Simulation summary

| formula | method | Ni-H bond length in the transition state (breaking bond) [Å] | imaginary frequency of the transition state (magnitude, rigid slab) [cm-1] | net Bader charge of the adsorbate at the transition state [e] | ZPE(TS) − ZPE(reactant state) [eV] |
|---|---|---|---|---|---|
| NiHCl* → NiCl* + H* on Al/Ni-terminated NiAl(110) | rev-vdW-DF2 | 2.29 | 392 | -1.37 | -0.06 |